When the (100) surface of CaSc2S4 (Pnma) (ending in Ca over S) is calculated with r2SCAN, the tensile surface stress averaged over directions is -0.4 N/m.
We ran r2SCAN on BaZnGa$_{2}$Si(101) surface (Imm2) (top layer a half layer of Ba, then Zn) and found that its work function is 2.3 eV.
We ran r²SCAN+rVV10 on the (101) surface of In2GeTe (I-42d) (ending in half a plane of In over Te) and found that its tensile surface stress averaged over directions is 0.3 N/m.
When the point defect P$_\text{Se}$ in AgIn$_{3}$P$_{2}$Se$_{2}$ (P-4m2) (in the growth that favours it most) is calculated with r²SCAN+rVV10 with HSE06 band edges, the formation energy with Fermi level in mid gap is 1.00 eV.